Simulation summary

gas-phase dissociation MoCl5(OSiMe3)⁺ → MoCl5 + OSiMe3⁺ (rearranged); ωB97M-V//ωB97X-D3(BJ) (remark: not checked against measurements; the ion is at best metastable); dissociation energy at 0 K: -0.96 eV
amorphous indium gallium zinc oxide with an atomic ratio of In:Ga:Zn = 1:4:1, O atom (bonded to 1 Ga and 3 Zn; 2.13 Å from the defect) at interstitial H (charge +1; as a hydroxyl; nearest metals Zn at 2.4 Å, Ga at 2.5 Å, Ga at 2.5 Å, In at 2.7 Å and In at 2.8 Å); DFT (r2SCAN) (remark: such values missed their lab check; a learned potential made the glass; the sign means little, as η is near 1); quadrupole coupling C_Q of ¹⁷O: 2.58 MHz; field-gradient asymmetry η: 0.99
amorphous In-Ga-Zn oxide (In:Ga:Zn = 2:1:2), Ga atom (bonded to 5 O; to 4 O without the defect; 2.55 Å from the defect) at interstitial H (charge -1; as a hydroxyl; nearest metals Ga at 2.3 Å, Ga at 2.5 Å, Ga at 2.6 Å, Zn at 2.6 Å and In at 2.6 Å); DFT (r2SCAN) (remark: such values missed their lab check; a learned potential made the glass; metals trap two of the electrons, and in HSE06 such forms are almost never as stable as charge +1; includes a lasting rearrangement of the glass); quadrupole coupling C_Q of ⁷¹Ga: 18.3 MHz; field-gradient asymmetry η: 0.76
an extra Hf atom in amorphous Si3N4, charge +1, Fermi level at mid-gap, mean over cells' lowest sites; r2SCAN+rVV10 on r2SCAN geometries (remark: not checked against measurements; a learned potential made the glass; the guest binds to a flaw of the glass in some cells; charge or spin leaves the guest in some cells); solution energy (against bulk Hf): -0.18 eV; solution energy (against a free Hf atom): -6.87 eV
CHCNH2* → CHCNH* + H* on Al/Cu-terminated θ-CuAl2(101); harmonic transition-state theory on rev-vdW-DF2 (remark: this method missed its lab check on barriers; the surface itself rearranges); log10 of the forward rate constant in s⁻¹ (200 °C): -0.1; log10 of the forward rate constant in s⁻¹ (300 °C): 2.1; log10 of the forward rate constant in s⁻¹ (400 °C): 3.6; log10 of the backward rate constant in s⁻¹ (300 °C, per site at unit coverages): 2.9; log10 of the reaction probability per collision from the gas (300 °C): 0.0
interstitial Fe near the interface of SiO2 on Si(001) (model 2), 1.5 Å into the Si from interface 1, bonded to 4 O at charge +2, bonded to 6 Si at charge -2, Fermi level at the VBM of Si, against bcc Fe; HISS (remark: one site in one model; includes a wider rearrangement of the stack; a hybrid's energy for a metal is a doubtful reference; not checked against measurements); formation energy (charge -1): 4.27 eV
cation–anion codoped Pca2₁ HfO2 (La on 6.25% of cation sites, H on 3.12% of anion sites), fully relaxed (zero stress), one Hf30La2O62H2 SQS realization, single ferroelectric domain, Voigt axes 1 ∥ long lattice vector and 3 ∥ P counted from fluorite; DFT (r2SCAN) (remark: not checked against measurements); piezoelectric constant d33: -1.9 pm/V; piezoelectric constant d31: -4.2 pm/V; piezoelectric constant d32: -1.6 pm/V; piezoelectric constant d15: -4.0 pm/V; piezoelectric constant d24: 5.7 pm/V; piezoelectric constant d33,f of a clamped film (along c): -3.58 pm/V
clean Ti(0001) surface, surface Ti atom (bonded to H and 9 Ti; 0.1 Å below the adsorbate-free surface's top heavy atom; one of 3 alike) beside reacted SiMe2(NMe2)2 (split into C4H10NSi (on Ti), 2 × H (on Ti) and C2H6N (on Ti)), adsorbed at an areal density of 0.84/nm²; r2SCAN ΔSCF on r2SCAN+rVV10 geometries (remark: its lab check passed, but had no case like this; other products may be lower); core-level Ti 2p3/2 binding energy (from the Fermi level, calibrated to one measured line): 453.64 eV; core-level Ti 2p3/2 binding-energy shift (relative to the substrate's own line): -0.09 eV; initial-state part of the Ti 2p3/2 shift (relative to the substrate's own line): 0.01 eV; final-state (screening) part of the Ti 2p3/2 shift (relative to the substrate's own line): -0.10 eV
amorphous indium gallium zinc oxide with an atomic ratio of In:Ga:Zn = 3:2:1, Ga atom (neighbours O at 1.83, 1.83, 1.84 and 1.88 Å; nearest metal Ga at 2.91 Å), defect-free, melt-quenched sample 3; LAK ΔSCF on r2SCAN geometries (remark: not checked against measurements; a learned potential made the glass); core-level Ga 2p binding-energy shift (relative to its element's mean in the defect-free film): -0.05 eV
cyclo[C(CH3)CH2CH2CH2CH]* → cyclo[C(CH3)CH2CH2CHCH]* + H* step on D0₂₃-ZrAl3(110) (Al termination); harmonic transition-state theory on RPBE//rev-vdW-DF2; log10 of the backward rate constant in s⁻¹ (300 °C, per site at unit coverages): 2.9; log10 of the reaction probability per collision from the gas (300 °C): -15.3
reaction IrCl3* + H* → IrCl2* + HCl* on Si-terminated IrSi(011) (axes b < a < c) precovered with 12.7 H per nm², cell cross-section 1.57 nm^2; r2SCAN+rVV10//rev-vdW-DF2 (remark: the same calculation in rev-vdW-DF2 missed its lab check on clean surfaces' barriers; it may split as it lands; the layer rearranges into a higher form than its reference, and a lower one may exist; a lower path may have been missed); activation barrier from the separately adsorbed reactants: 1.28 eV
elementary step cyclo[C(CH2)CHCHCHCH]* → cyclo[C(CH)CHCHCHCH]* + H* on the Ir(100) surface; rev-vdW-DF2 (remark: this method missed its lab check); activation barrier from the adsorbed reactant: 0.78 eV; energy of the transition state relative to the gas-phase reactant: -3.57 eV
Ru(0001), with a quarter layer of O in hcp hollows (2×2), band of the rock of CH3 bonded to N (mixed with the antisymmetric deformation of CH3 bonded to N; the higher in wavenumber of 2 such; 4 modes per cell) at the reacting site after the step Ti(NMe2)4 → Ti(NMe2)3* + NMe2*, 1.0 nm² cell; rev-vdW-DF2 (remark: such values missed their lab check in r2SCAN+rVV10; the product may have lower forms); harmonic wavenumber (intensity-weighted mean): 1216 cm-1
a 4-layer stack of GaS in AbbA BaaB AbbA BaaB stacking, sites lettered from the bottom, anions in capitals; rev-vdW-DF2 (remark: not checked against measurements); spacing between the facing atomic planes of layers 1 and 2 (from the bottom): 3.152 Å; spacing between the facing atomic planes of layers 2 and 3 (from the bottom): 3.147 Å; spacing between the facing atomic planes of layers 3 and 4 (from the bottom): 3.152 Å
bare Rh(111), Si atom (in Cl3Si; bonded to 3 Cl, and to 2 Rh of the surface) of the adsorbed product of the step SiCl4 → SiCl3* + Cl*, coverage 1.01 per nm²; r2SCAN+rVV10 (remark: the product may have lower forms); shortest bond length Si-Cl: 2.05 Å; longest bond length Si-Cl: 2.15 Å; shortest bond length Si-Rh (to the surface): 2.22 Å; longest bond length Si-Rh (to the surface): 2.92 Å; height above the adsorbate-free surface's top heavy atom: 2.2 Å
monoclinic hafnia (P21/c), Sn-W pair (Sn_Hf–W_Hf), charge -1, spin 1/2, about C1 symmetry, nucleus: Sn with 6 O at 2.06 to 2.39 Å, part of the defect, 3.43 Å from the atom with the most spin; hybrid DFT (HSE06) (remark: this charge is never the stable one; may be spin-contaminated; the isotropic part lacks core polarization); principal ¹¹⁹Sn hyperfine value (smallest in size): 23315 MHz; principal ¹¹⁹Sn hyperfine value (middle in size): 23344 MHz; principal ¹¹⁹Sn hyperfine value (largest in size): 23593 MHz